formula, space group, case, functional, remark, max. power factor/τ (T = 300 K) [×10¹⁰ W/(m K² s)], max. power factor/τ (T = 600 K) [×10¹⁰ W/(m K² s)], max. power factor/τ (T = 900 K) [×10¹⁰ W/(m K² s)]
As1 Bi1 S3, Pnma, p-type carriers, r2SCAN + SOC, "The undoped crystal's own electrons and holes change the coefficient by 10 μV/K or more up to 10¹⁹ per cm³ at 900 K, and the second set's often at heavier doping and lower temperature too. Those values hang on the gap, and on giving electrons and holes the same relaxation time. r2SCAN usually makes a gap too narrow. HSE06 gives these bands a gap of 1.29 eV", 16, 28, 35
Bi2InS4F, C2/m, electrons, r2SCAN + SOC, -, 6.9, 17, 31
sulvanite Cu3VS4, P-43m, electrons, r2SCAN + SOC, "The undoped crystal's own electrons and holes change the coefficient by 10 μV/K or more up to 10¹⁹ per cm³ at 900 K, and the second set's often at heavier doping and lower temperature too. Those values hang on the gap, and on giving electrons and holes the same relaxation time. r2SCAN usually makes a gap too narrow. HSE06 gives these bands a gap of 2.01 eV", 15, 24, 27
Cd1 Cu2 S2 Si1 Te2, Fmm2, p-type carriers, HSE06 + SOC, -, 19, 43, 61